Calculated properties

Task: estimate the r2SCAN meta-GGA result for ordered K<sub>0.75</sub>Na<sub>0.25</sub>F in Pm-3m.
Answer: computed band gap 6.53 eV

Q: What does r2SCAN meta-GGA give for B2 PtTi in Pm-3m?
A: The density is 12.77 g/cm³, the energy above competing phases is 171 meV/atom, the cohesive energy is 6.02 eV/atom and the states at Fermi level is 1.24 per eV per atom.

Task: estimate the r2SCAN meta-GGA result for Rb3LuF6 in C2/c (remark: without LO-TO splitting).
Answer: highest zone-center phonon 484 cm-1

Q: What does r2SCAN+rVV10 give for Mg<sub>2</sub>SbN<sub>3</sub> in Cmcm?
A: The computed band gap is 1.77 eV.

Task: estimate the r2SCAN meta-GGA result for Pt<sub>3</sub>Li in P-6m2.
Answer: density 16.88 g/cm³, cohesive energy 4.93 eV/atom and states at Fermi level 0.873 per eV per atom

Q: What does r2SCAN meta-GGA give for PtTcZrSc in F-43m?
A: The volume is 17.5 Å³/atom.

Task: estimate the HSE06 hybrid DFT result for K2SiOTe2 in P21.
Answer: computed band gap 3.30 eV

Q: What does HSE06 hybrid DFT give for β-V<sub>2</sub>O<sub>5</sub> in P2<sub>1</sub>/m?
A: The computed band gap is 2.92 eV.
As measured, V2O5 (Pmmn) has a band gap of 2.35 eV.

Task: estimate the r2SCAN+rVV10 result for KTlO in R3m.
Answer: magnetic moment 0.00 μB/atom

Q: What does r2SCAN meta-GGA give for SrAsH in R3m?
A: The formation energy is -0.88 eV/atom.

Q: What does r2SCAN meta-GGA give for AlCdSbTe in Pmm2?
A: The volume is 32.1 Å³/atom.

Task: estimate the r2SCAN meta-GGA result for AlOsHfSc in F-43m.
Answer: magnetic moment 0.00 μB/atom

Q: What does r2SCAN meta-GGA give for Mg2CdMoO6 in R3?
A: The volume is 11.1 Å³/atom.

Task: estimate the r2SCAN+rVV10 result for SnBa<sub>6</sub>N<sub>2</sub>Te in P-6m2.
Answer: difference 1/ε∞ − 1/ε0 behind the cooling 0.0557

Q: What does r2SCAN+rVV10 give for wurtzite CuI in P63mc?
A: The density is 5.91 g/cm³, the energy above competing phases is 28 meV/atom and the cohesive energy is 2.96 eV/atom.
In experiments on CuI (F-43m), the cohesive energy is 124.6 kcal/mol (298 K). In experiments on CuI (phase not stated), the density is 5.67 g/cm³ (cubic crystals).

Q: What does HSE06 hybrid DFT give for In<sub>2</sub>SiS<sub>4</sub> in I222?
A: The computed least direct gap is 2.79 eV.

Task: estimate the r2SCAN meta-GGA result for Bi<sub>4</sub>Ni<sub>4</sub>Hf<sub>3</sub> in P-43m.
Answer: magnetic moment 0.00 μB/atom

Q: What does HSE06 hybrid DFT give for Cu2GaBSe4 in I-4?
A: The formation energy is -0.43 eV/atom.

Q: What does r2SCAN meta-GGA give for SrSn2Bi2 in R-3m?
A: The volume is 34.5 Å³/atom.

Q: What does r2SCAN meta-GGA give for Nb<sub>2</sub>Sn<sub>2</sub>O<sub>7</sub> in Fd-3m?
A: The magnetic moment is 0.00 μB/atom.

Q: What does r2SCAN+rVV10 give for Sn<sub>2</sub>SeCl<sub>2</sub> in P-3m1?
A: The density is 4.54 g/cm³, the energy above competing phases is 93 meV/atom and the cohesive energy is 3.28 eV/atom.

Task: estimate the r2SCAN meta-GGA result for chalcopyrite AlAgS<sub>2</sub>.
Answer: formation energy -0.91 eV/atom

Task: estimate the r2SCAN+rVV10 result for CuBaBr<sub>3</sub> in Ama2.
Answer: computed least direct gap 2.39 eV

Q: What does HSE06 hybrid DFT give for Hf<sub>3</sub>Ba<sub>4</sub>PoO<sub>12</sub> in I4/m?
A: The volume is 15.1 Å³/atom.

Task: estimate the r2SCAN meta-GGA result for GaMg<sub>2</sub>CaN<sub>3</sub> in R3m (remark: without LO-TO splitting).
Answer: highest zone-center phonon 634 cm-1

Task: estimate the r2SCAN meta-GGA result for NiCr2Se2S2 in C2/m.
Answer: lead of parallel spins over the best other order -52 meV per magnetic atom

Task: estimate the HSE06, on the structure from r2SCAN+D4, of the electrons alone, at long wavelengths result for alpha-HfNI.
Answer: refractive index in HSE06 2.292 and birefringence in HSE06 0.428

Task: estimate the r2SCAN+rVV10 result for PbS in Pnma.
Answer: lowest optical vibration 14 cm⁻¹ and highest vibration at Γ, with the longitudinal shift 262 cm⁻¹

Task: estimate the r2SCAN meta-GGA result for Ga<sub>2</sub>Ca<sub>5</sub>As<sub>6</sub> in Pbam.
Answer: formation energy -1.13 eV/atom

Q: What does PBEsol, for the best-conducting or the mean polarisation give for CaIn2Te in I4/mmm (wavelength: 633, thickness: 10)?
A: The energy of the lowest plasmon for the best-conducting or the mean polarisation is 12.37 eV.

Task: estimate the r2SCAN+rVV10 result for ZrTe<sub>5</sub> in Cmcm.
Answer: volume 33.9 Å³/atom

Task: estimate the r2SCAN+rVV10 result for SeO<sub>2</sub> in P2<sub>1</sub>2<sub>1</sub>2<sub>1</sub>.
Answer: magnetic moment 0.00 μB/atom